First-principles data

## RbSnI2Br (space group P21/m, #11)
r2SCAN+rVV10 results
ΔEf: -1.08 eV atom⁻¹

## K3ScOs2O9 (space group P-3m1, #164), 189Os nuclear gamma resonance (NGR) spectrum
DFT (r2SCAN) results
Os IS (vs. 189Ir source): -0.78 mm/s

## EuYbI4 (space group P2/m)
r2SCAN+rVV10 results
μ_0M_s: 0.33 T

## Ca2RhIrSi2 (space group Ibam, #72)
DFT (r2SCAN) results
mean Bader effective charge QB of Ca: 1.33 e
mean Bader effective charge QB of Rh: -0.96 e
mean Bader effective charge QB of Ir: -1.65 e
mean Bader effective charge QB of Si: -0.02 e

## CuBC4N4 (space group P-43m)
DFT (r2SCAN) results
mean Bader atomic volume of copper: 13.9 Å3
mean Bader atomic volume of boron: 2.0 Å3
mean Bader atomic volume of carbon: 13.1 Å3
mean Bader atomic volume of nitrogen: 22.0 Å3

## Ta2Si (space group Pnma, #62)
DFT (r2SCAN) results
ΔEf: -0.58 eV atom⁻¹
measured: Ta2Si (I4/mcm): formation enthalpy = -125.6 kJ/mol (298 K)

## Na2ZrTeS2 (space group C2/m, #12)
DFT (r2SCAN) results
atomic volume: 24.7 Å^3/atom

## Sr2Ga7Si (space group P-4m2, #115)
DFT (r2SCAN) results
bulk modulus: 60 GPa

## C4H3BrN2 (space group P21/c)
r2SCAN+rVV10 shifted to the HSE06 gap results
n (λ = 589 nm, E nearly ⊥ ab): 1.57
principal refractive index at 589 nm (9° from a): 1.96
refractive index n along [010] at λ = 589 nm: 2.04

## LaRh2Ga (space group Pmmn)
DFT (r2SCAN) results
Ga 4s PDOS per atom integrated over occupied states: 1.2
band center ε_4s − EF of occupied Ga states: -7.08 eV
Ga 4p PDOS per atom integrated over occupied states: 2.1
band center ε_4p − EF of occupied Ga states: -3.06 eV

## InGa2Sn (space group P4/mmm, #123)
DFT (r2SCAN) results
interband part of Im ε(ω) at a photon energy of 0.5 eV: 151
interband part of Im ε(ω) at a photon energy of 0.75 eV: 79
interband part of Im ε(ω) at a photon energy of 1 eV: 49
interband part of Im ε(ω) at a photon energy of 1.25 eV: 34
interband part of Im ε(ω) at a photon energy of 1.5 eV: 37
interband part of Im ε(ω) at a photon energy of 2 eV: 19

## MnCu15Au4 (space group P4/mmm, #123)
DFT (r2SCAN) results
Mn 3d PDOS per atom integrated over occupied states: 5.6
band center ε_3d − EF of occupied Mn states: -3.35 eV
Cu 3d PDOS per atom integrated over occupied states: 9.8
band center ε_3d − EF of occupied Cu states: -2.85 eV
Au 5d PDOS per atom integrated over occupied states: 9.7
band center ε_5d − EF of occupied Au states: -5.28 eV